Simulation summary

We ran MACE-MPA-0 (machine-learned potential) on Ti4ZrFe5 (space group P4/mmm) and found that its elastic constant C44 is 59.81 GPa, its Poisson's ratio (Hill average) is 0.304, its longitudinal speed of sound in a polycrystal is 6.321 km/s, its transverse speed of sound in a polycrystal is 3.356 km/s and its elastic Debye temperature is 468.8 K.
We ran HSE06 hybrid DFT on NiCu5 (space group Cmmm) and found that its density of states within about 0.2 eV of the Fermi level is 0.241 states/eV per atom.
We ran HSE06 hybrid DFT on VTe2 (space group P63mc) and found that its net magnetic moment is 0.51 μB/atom.
We ran r2SCAN meta-GGA on cubic AgTaO3 and found that its hole mass (harmonic mean over directions) is 1.610 m_e, its shear modulus (Hill average) is 101.4 GPa, its Young's modulus (Hill average) is 264.9 GPa, its elastic constant C11 is 464.6 GPa and its elastic constant C12 is 109.0 GPa.